First-principles data

* amorphous ZrSiO4 with one added Ag atom, charge +2, mean over cells' lowest sites: DFT-r2SCAN (remark: a learned potential made the glass) Bader charge of Ag 1.04 e, net spin moment 1 μB
* an extra Ag atom in amorphous W39Si23N38, relaxed from the largest voids, mean over sites: DFT-r2SCAN (remark: a learned potential made the glass) Bader charge of Ag (at the easiest hop's saddle) 0.20 e, Bader volume of Ag (at the easiest hop's saddle) 16.9 Å³, magnetic moment of Ag (at the easiest hop's saddle) 0 μB, distance from Ag to its nearest atom (at the easiest hop's saddle) 2.23 Å